DFT results

tetragonal HfGaAl (P4/nmm, No. 129) / r2SCAN / DOS within ~0.2 eV of EF 0.364 states/eV per atom / isotropically averaged Drude plasma energy 3.986 eV / intraband plasma energy for polarisation parallel to the c axis 4.356 eV / (ρλ)_avg over directions 17.26 10⁻¹⁶ Ω m² / ρλ figure of merit for basal-plane transport 18.89 10⁻¹⁶ Ω m² / product of resistivity and electron mean free path along the c direction 14.73 10⁻¹⁶ Ω m²
orthorhombic MgRh3B (Amm2, No. 38) / HSE06 / DOS within ~0.2 eV of EF 0.544 states/eV per atom
WPd3 (I4/mmm), on the lattice of NbPd3 / HSE06 / DOS within ~0.2 eV of EF 0.522 states/eV per atom / mean carrier speed at the Fermi energy 5.085 10⁵ m/s
cubic Pt (Fm-3m, No. 225), +2.25% biaxial strain parallel to (111) / HSE06 / DOS within ~0.2 eV of EF 1.210 states/eV per atom / mean carrier speed at the Fermi energy 5.629 10⁵ m/s
hexagonal CaAg3Ga2 (P6/mmm, No. 191) / LDA / DOS within ~0.2 eV of EF 0.417 states/eV per atom
hexagonal TaZr3C2N2 (P-6m2, No. 187) / PBEsol+SOC / DOS within ~0.2 eV of EF 0.369 states/eV per atom
tetragonal CaCuPN (P4/nmm, No. 129) / HSE06 / DOS within ~0.2 eV of EF 0.161 states/eV per atom
hexagonal ZrCuSn (P-6m2, No. 187) / rSCAN / DOS within ~0.2 eV of EF 0.414 states/eV per atom / energy per atom referenced to the P63mc structure 43.97 meV per atom